{"formula": "CaGa4", "sg": "I4/mmm, No. 139", "xc": "DFT (r2SCAN)", "magnetization M [μ_B/atom]": 0.00}
{"formula": "epsilon1-Cu3Ge", "sg": "Pmmn, No. 59", "xc": "r2SCAN, for the best-conducting or the mean polarisation", "energy of the first plasmon for the polarisation of highest conductivity or averaged over polarisations [eV]": 17.28}
{"formula": "GeNi4Zn3", "sg": "I4/mmm, No. 139", "xc": "DFT (r2SCAN)", "computed energy gap [eV]": 0.00}
{"formula": "CaFeO2", "sg": "P-421m", "xc": "r2SCAN+U", "phonon mean free path at 50% cumulative lattice thermal conductivity at room temperature (BTE, r2SCAN+U) [nm]": 26.3, "4-phonon to total scattering rate ratio τ_4ph⁻¹/τ_tot⁻¹ for heat-carrying modes (phonon BTE, r2SCAN+U, 300 K) [%]": 5.3}
{"formula": "Cu4Si4Tm3", "sg": "Immm, No. 71", "xc": "DFT (r2SCAN)", "bulk elastic modulus [GPa]": 121}
{"formula": "Ra3Ga3N5", "sg": "C2/c", "xc": "hybrid DFT (HSE06)", "computed energy gap [eV]": 1.88}
{"formula": "BaCuSe3Y", "sg": "Cmcm, No. 63", "xc": "DFT (r2SCAN)", "bulk elastic modulus [GPa]": 50}
{"formula": "NaTbSe2", "sg": "R-3m", "xc": "DFT (r2SCAN)", "formation enthalpy [eV/atom]": -2.00}
{"formula": "NiTiTeO6", "sg": "P42nm", "case": "temperature: 300", "xc": "Boltzmann equation in r2SCAN+U", "remark": "without scattering by spins", "average lattice thermal conductivity at room temperature from the Boltzmann transport equation with r2SCAN+U [W m⁻¹ K⁻¹]": 15.89, "lowest directional κL at room temperature (r²SCAN+U) [W m⁻¹ K⁻¹]": 15.57, "maximum-to-minimum directional phonon thermal conductivity ratio at room temperature from r²SCAN+U": 1.03}
{"formula": "KSbP2S6", "sg": "P21", "xc": "a photodiode's simulation (drift-diffusion, with HSE06's gap and carriers and r2SCAN+rVV10's spectrum)", "remark": "for evenly absorbed light, since the calculation absorbs none", "photodetector bandwidth [GHz]": 1.07, "saturation photocurrent density [A/cm²]": 527.4}
{"formula": "N2NbSc", "sg": "P6_3/mmc, No. 194", "case": "(10-11) surface plane", "xc": "DFT (r2SCAN)", "surface energy σ [J/m^2]": 2.57}
{"formula": "Bi4In4K3", "sg": "C2/m, No. 12", "case": "(001) surface plane", "xc": "r2SCAN+rVV10", "surface energy σ [J/m^2]": 0.25}
{"formula": "ZrCuSiAs-type AsLaOZn", "sg": "P4/nmm, No. 129", "case": "(102) surface plane", "xc": "DFT (r2SCAN)", "ionization energy [eV]": 3.74}
{"formula": "Sr7Pb3N2", "sg": "Pmna", "case": "(001) surface", "xc": "DFT (r2SCAN)", "work function φ [eV]": 2.15}
{"formula": "GeS4Si", "sg": "I-4, No. 82", "xc": "hybrid DFT (HSE06)", "computed energy gap [eV]": 3.57}
{"formula": "O3TiV", "sg": "R-3, No. 148", "xc": "r2SCAN+U", "cell volume per atom [Å^3/atom]": 10.5}
{"formula": "cubic SrTiO3", "sg": "Pm-3m", "case": "(100) surface", "xc": "DFT (r2SCAN)", "surface energy σ [J/m^2]": 1.19}
{"formula": "Ti2TaCo", "sg": "P4/mmm", "xc": "r2SCAN+rVV10", "plasma frequency along the a axis [eV]": 4.71, "unscreened plasma frequency along b [eV]": 4.71, "c-axis plasma frequency [eV]": 3.00, "max. eigenvalue of the ωp tensor [eV]": 4.71}
{"formula": "GaKTe2", "sg": "I-42d, No. 122", "xc": "r2SCANh", "computed energy gap [eV]": 2.33}
{"formula": "BaSrZn", "sg": "P4/nmm, No. 129", "xc": "vdW-DF-cx", "crystallographic density Dx [g cm⁻³]": 4.27, "formation energy with respect to competing phases [meV/atom]": -1, "electronic DOS g(EF) [per eV per atom]": 0.93}
{"formula": "C2NiTh2", "sg": "I4/mmm, No. 139", "xc": "r2SCAN+rVV10", "magnetization M [μ_B/atom]": 0.00}
{"formula": "ClSV", "sg": "C2/m, No. 12", "xc": "r2SCAN+rVV10", "max. atomic moment [μB]": 1.72, "magnetisation μ0M [T]": 0.39, "energy advantage of parallel spin alignment over the best alternative arrangement [meV per magnetic atom]": 2}
{"formula": "CdN2Ti3", "sg": "P6_3/mmc, No. 194", "xc": "DFT (r2SCAN)", "formation enthalpy [eV/atom]": -1.38}
{"formula": "O4SiTi", "sg": "Cmmm, No. 65", "xc": "r2SCAN, from the elastic constants", "longitudinal sound velocity vl (polycrystalline average) [km/s]": 10.65, "shear-wave speed in the polycrystal [km/s]": 6.15, "ΘD (elastic) [K]": 951}
{"formula": "C2SiZr3", "sg": "P6_3/mmc, No. 194", "xc": "DFT (r2SCAN)", "crystallographic density Dx [g cm⁻³]": 5.93, "formation energy with respect to competing phases [meV/atom]": 76, "cohesive energy Ec [eV/atom]": 7.07, "electronic DOS g(EF) [per eV per atom]": 0.28}
{"formula": "GaNTi2", "sg": "P6_3/mmc, No. 194", "case": "element: Ga", "xc": "DFT (r2SCAN)", "electric field gradient Vzz at the Ga site [10²¹ V/m²]": -14.62, "asymmetry parameter of the electric field gradient at the gallium site": 0.00, "CQ(⁶⁹Ga) [MHz]": 60.46, "ν_NQR(⁶⁹Ga) [MHz]": 30.23}
{"formula": "BaCsNbS4", "sg": "P2_1/m, No. 11", "case": "(011) surface plane", "xc": "DFT (r2SCAN)", "surface energy σ [J/m^2]": 0.18}
{"formula": "cubic antiperovskite Mg3NSb", "xc": "r2SCAN+rVV10", "crystallographic density Dx [g cm⁻³]": 4.26, "formation energy with respect to competing phases [meV/atom]": -57, "cohesive energy Ec [eV/atom]": 3.39}
{"formula": "AsHgInSe", "sg": "R3m, No. 160", "case": "temperature: 300, mass of: Hg, mass: 114.8", "xc": "Boltzmann equation in r2SCAN, with Hg's mass set to 114.8", "remark": "without scattering by electrons", "κl,avg (300 K, BTE, r2SCAN, mass of one element modified) [W m⁻¹ K⁻¹]": 1.99, "largest eigenvalue of κ_lat (r2SCAN, phonon BTE, T = 300 K, one element's mass altered) [W m⁻¹ K⁻¹]": 2.12, "smallest principal component of the lattice thermal conductivity tensor at room temperature from the Boltzmann transport equation with r²SCAN and a modified mass for one element [W m⁻¹ K⁻¹]": 1.71, "κ_lat anisotropy ratio (max/min) at room temperature from the r2SCAN phonon BTE with mass substitution on a single element": 1.24, "orientationally averaged lattice thermal conductivity κl at room temperature with monoisotopic elements and mass substitution on one species (Peierls–Boltzmann equation, r2SCAN) [W m⁻¹ K⁻¹]": 1.99, "BTE-calculated LTC along the a axis at room temperature using r2SCAN with one element assigned a different mass [W m⁻¹ K⁻¹]": 2.12}
{"formula": "monoclinic HfO2", "xc": "an optimally tuned hybrid with spin-orbit coupling", "computed energy gap [eV]": 6.39, "measured": "band gap = 5.7 eV (monoclinic)"}
{"formula": "I2S2V", "sg": "P-1, No. 2", "xc": "r2SCAN+rVV10", "max. atomic moment [μB]": 1.06, "magnetisation μ0M [T]": 0.00, "energy advantage of parallel spin alignment over the best alternative arrangement [meV per magnetic atom]": -91}
{"formula": "tetrataenite (FeNi)", "case": "(101) surface plane", "xc": "DFT (r2SCAN)", "surface energy σ [J/m^2]": 2.34}